{"formula": "orthorhombic Ba3ZrTi2O9", "sg": "Cmm2", "case": "+1.6% (100) biaxial strain, out-of-plane dimension fixed", "xc": "DFT-PBEsol", "remark": "doubtful", "hole mass (harmonic mean over directions) [m_e]": 1.260}
{"formula": "cubic LuYOsMg", "sg": "F-43m", "xc": "DFT-PBEsol", "lowest optical phonon at the zone centre (negative if imaginary) [cm⁻¹]": 91.21}
{"formula": "MgCuSbBr", "sg": "P4/mmm", "xc": "DFT-PBE", "density of states within about 0.2 eV of the Fermi level [states/eV per atom]": 0.610, "mean Fermi velocity [10⁵ m/s]": 4.409}
{"formula": "monoclinic SnSi2Ge3", "sg": "Cc", "xc": "DFT-r2SCAN", "electron effective mass [electron masses]": 0.27}
{"formula": "monoclinic Sb3Ga3P2As4", "sg": "Cm", "xc": "PET-OMat-S (machine-learned potential)", "formation energy [eV per atom]": -0.07}
{"formula": "trigonal InAlSb2", "sg": "P3m1", "case": "uniaxially strained by +2% along [11-20], zero transverse strain", "xc": "GW (G0W0@PBE)", "calculated smallest direct gap [eV]": 0.771}
{"formula": "Sb", "sg": "Pm-3m", "xc": "PBEsol+D3(BJ)", "bulk modulus [GPa]": 71, "lab value": "Sb (R-3m): bulk modulus 41.1 GPa (298 K)"}
{"formula": "monoclinic Pb3Si4Ge7", "sg": "Cm", "xc": "PET-OMat-S (machine-learned potential)", "remark": "without LO-TO splitting", "highest zone-center phonon [cm⁻¹]": 363}
{"formula": "tetragonal Pb2SnNbO6", "sg": "P4/mmm", "xc": "MACE-MPA-0 (machine-learned potential)", "formation energy [eV per atom]": -1.80}
{"formula": "WO3", "sg": "Pm-3m", "case": "+2% biaxial strain in the (110) plane", "xc": "revTPSS", "lowest optical phonon at the zone centre (negative if imaginary) [cm⁻¹]": -369.2}
{"formula": "orthorhombic InGaAlSb3", "sg": "Imm2", "case": "(100) biaxial strain, ε = -1%", "xc": "DFT-PBEsol", "remark": "without LO-TO splitting", "highest zone-center phonon [cm⁻¹]": 320}
{"formula": "SnSi4", "sg": "Cm", "case": "-0.5% biaxial strain in the (010) plane", "xc": "MACE-MPA-0 (machine-learned potential)", "volume [Å³ per atom]": 23.0}
{"formula": "SnPtSe4", "case": "sheet", "xc": "DFT-PBE", "ionization energy [eV]": 5.41}
{"formula": "orthorhombic PdHg2Zn", "sg": "Pmm2", "case": "(001) biaxial strain, ε = +1.5%", "xc": "optB88-vdW", "density of states within about 0.2 eV of the Fermi level [states/eV per atom]": 0.366, "mean in-plane stress, positive in tension [GPa]": 0.508}
{"formula": "trigonal HgMgS2", "sg": "P3m1", "case": "uniaxial [0001] strain of -2%", "xc": "SevenNet-l3i5 (machine-learned potential)", "volume [Å³ per atom]": 24.9}
{"formula": "tetragonal SrAl2ZrO6", "sg": "I-42m", "case": "pressure: 5 GPa", "xc": "HSE06@PBE", "calculated smallest direct gap [eV]": 4.722}